Calculated properties

cubic SnCs₂Br₆; r2SCAN+rVV10; energy spacing of the two uppermost valence bands: 0.00 eV
PdCo₂La₂P₄ (#115); r2SCAN meta-GGA; occupied Pd 4d band center relative to the Fermi level: -3.37 eV; P 3p PDOS per atom integrated over occupied states: 3.6; occupied P 3p band center relative to the Fermi level: -3.95 eV
La₂Ca₃SrSb₂O₁₂ (#1); r2SCAN meta-GGA; calculated band-gap energy: 4.7 eV
YbMgTl2 (Fm-3m); r2SCAN meta-GGA; V/N: 25 Å³/atom
Al₇Au₃La (#167); r2SCAN meta-GGA; first-neighbor distance r(Au–Al): 2.59 angstrom; first-neighbor distance r(La–Au): 3.29 angstrom
C24H22K2O12P4 (P-1); r2SCAN+rVV10; ratio of bulk modulus to shear modulus: 2.73; longitudinal speed of sound: 4.21 km/s; shear wave velocity: 2.09 km/s; Debye sound velocity vD: 2.34 km/s; θD: 323 K; lower limit of lattice thermal conductivity: 1.0 W/m·K
Ga₂IrNiCo₂Mn₂ (#115); r2SCAN meta-GGA; total DOS at the Fermi energy calculated with SOC: 0.31 per eV per atom
AuRb₂HCl₆ (#139); r2SCAN+rVV10; calculated Eg (direct): 1.85 eV; calculated electronic band gap Eg with SOC included: 1.78 eV
Cu₂Pd₂As (#15); r2SCAN meta-GGA; DOS(EF): 0.34 per eV per atom
C₁₁H₁₄ClN₃O₂S (#2); r2SCAN+rVV10; elastic constant C45: 1.2 GPa; elastic constant C46: 0.1 GPa; elastic constant C56: -1.1 GPa
Zr₂ScAg₂S₆ (#162); r2SCAN meta-GGA; bare plasma frequency ωpl: 2.38 eV; rms Fermi velocity ⟨v_F²⟩^(1/2): 3.52 ×10⁵ m/s; ρ·λ: 32.7 ×10⁻¹⁶ Ω m²; ωp,min: 1.70 eV; largest principal plasma frequency: 2.66 eV; resistivity × MFP along the best axis: 27.2 ×10⁻¹⁶ Ω m²
C₂H₂KN₉ (#14); r2SCAN+rVV10; energy spacing of the two uppermost valence bands: 0.00 eV
SnBa₄TeI₂ (#10); r2SCAN+rVV10; tin electric field gradient (Vzz): 3.80 ×10²¹ V/m²; EFG asymmetry parameter η at the Sn site: 0.17; tellurium electric field gradient (Vzz): -4.68 ×10²¹ V/m²; EFG asymmetry parameter η at the Te site: 0.86
Sc₄Sr₃O₉ (#146); r2SCAN meta-GGA; mean Bader charge on strontium atoms: 1.59 e; mean Bader charge on scandium atoms: 2.05 e; mean Bader charge on oxygen atoms: -1.44 e
C40 TaGe₂ (#181); r2SCAN meta-GGA; DOS(EF): 0.39 per eV per atom
AlZr₂Si (#59); r2SCAN meta-GGA; V/N: 19 Å³/atom
AuCsF₆ (#148); r2SCAN meta-GGA; energy spacing of the two uppermost valence bands: 0.00 eV
SnHfCuS₃ (#51); r2SCAN+rVV10; interband imaginary permittivity ε″ at 0.5 eV: 0.72; interband imaginary permittivity ε″ at 0.75 eV: 0.62; interband imaginary permittivity ε″ at 1 eV: 2.2; interband imaginary permittivity ε″ at 1.25 eV: 3.4; interband imaginary permittivity ε″ at 1.5 eV: 5.3; interband imaginary permittivity ε″ at 2 eV: 5.5
BiNi4O8 (R-3); r2SCAN+U; ρλ product along the least favorable axis: 298 ×10⁻¹⁶ Ω m²
AuSCl₅ (#14); r2SCAN+rVV10; V/N: 27 Å³/atom
Au4Zn3 (R-3); r2SCAN meta-GGA; mean Bader charge on gold atoms: -0.49 e; mean Bader charge on zinc atoms: 0.65 e
La2CuRhO6 (P21/m); r2SCAN+U; mean Bader charge on lanthanum atoms: 2.16 e; mean Bader charge on copper atoms: 1.17 e; mean Bader charge on rhodium atoms: 1.57 e; mean Bader charge on oxygen atoms: -1.18 e
V₂KRb₂F₇ (#139); r2SCAN+U shifted to the HSE06 gap; n∞: 1.50; clamped-ion dielectric permittivity ε(∞): 2.25; 589 nm refractive index: 1.51; birefringence Δn at long wavelengths: 0.002; birefringence (λ = 589 nm): 0.002; Abbe number Vd: 70
Ga₃Au₂Ba (#191); r2SCAN meta-GGA; barium electric field gradient (Vzz): 9.41 ×10²¹ V/m²; EFG asymmetry parameter η at the Ba site: 0.00; magnitude of CQ(Ba): 53.7 MHz; Ba NQR frequency ν_NQR (highest line): 26.8 MHz; gallium electric field gradient (Vzz): -3.54 ×10²¹ V/m²; EFG asymmetry parameter η at the Ga site: 0.36
VNiPd (Imm2); r2SCAN meta-GGA; V/N: 13 Å³/atom
Hf₂SiAsTe₂ (#115); r2SCAN+rVV10; shear modulus μ: 36.7 GPa; tensile modulus: 88.8 GPa; transverse contraction ratio: 0.21; D_calc: 8.63 g cm⁻³; bulk modulus of elasticity: 40.8 GPa; universal anisotropy factor AU: 2.4
AuSr₂O₂Cl (#166); r2SCAN meta-GGA; hull distance: 0.0 meV per atom; cohesion energy: 4.65 eV atom⁻¹; D_calc: 5.49 g cm⁻³; spin-orbit-corrected formation energy per atom: -2.317 eV atom⁻¹
Sn₂Au₂PdSb₂ (#12); r2SCAN meta-GGA; avg. Bader vol. (Pd): 19.2 Å3; avg. Bader vol. (Au): 24.2 Å3; avg. Bader vol. (Sn): 22.1 Å3; avg. Bader vol. (Sb): 25.6 Å3
MnMo₃B₄ (#25); r2SCAN meta-GGA; elastic constant C11: 569 GPa; elastic constant C12: 158 GPa; elastic constant C13: 168 GPa; elastic constant C22: 506 GPa; elastic constant C23: 182 GPa; elastic constant C33: 524 GPa
Tl4Y3PuTe8 (R-3m); r2SCAN+rVV10; hull distance: 0.0 meV per atom; cohesion energy: 4.08 eV atom⁻¹; D_calc: 7.08 g cm⁻³; spin-orbit-corrected formation energy per atom: -1.150 eV atom⁻¹
Zn₃AsP (#11); r2SCAN meta-GGA; avg. Bader vol. (Zn): 14.8 Å3; avg. Bader vol. (As): 27.1 Å3; avg. Bader vol. (P): 25.2 Å3
MoNb₃Ti (#8); r2SCAN meta-GGA; V/N: 17 Å³/atom